DFT results

- In3B7N10 [P-6]: r²SCAN net magnetic moment 0.0 μB/atom
- Zr₇Pb₂C₆ [R3̄m, no. 166]: r²SCAN net magnetic moment 0.0 μB/atom
- Sc7As3S6 [P-31m]: r²SCAN bulk modulus 69 GPa
- ordered Hf₀.₅Ti₀.₅Ir₃ [Fm3̄m, no. 225]: r²SCAN shear modulus 174 GPa, Young's modulus 440 GPa
- Sr₃(BO₃)₂ [R3̄c, no. 167]: r2SCAN+rVV10 mean surface energy of the equilibrium shape 1.01 J/m², share of the equilibrium shape on its main form of face 26 %, flatness of the equilibrium shape 1.58, elongation of the equilibrium shape 1, sphericity of the equilibrium shape 0.92, formation energy of a 5 nm particle -3.039 eV per atom
- HoBeSi [P4/nmm, no. 129]: r²SCAN mean energy of a set of vacancies 1.42 eV
- V₁₂O₁₃ [R3̄, no. 148]: r²SCAN density 5.34 g/cm³, energy above competing phases 21 meV/atom, cohesive energy 6.05 eV/atom
- YMnB₂ [Pnma, no. 62]: r²SCAN bulk modulus 118 GPa
- ScZr3N3 [Pm-3m]: r²SCAN shear modulus 63 GPa, Young's modulus 172 GPa
- Cs₉SbTe₃ [Pm3̄m, no. 221]: r2SCAN+rVV10 net magnetic moment 0.0 μB/atom
- In₁₈RuMoReO₃₆ [P3, no. 143]: HSEsol (remark: the magnetic order is undecided) largest atomic moment 1.67 μB, magnetisation 0.05 T
- NaTlCu₁₂Al₁₆Th₂O₄₈ [Fm3̄, no. 202]: r²SCAN net magnetic moment 0.0 μB/atom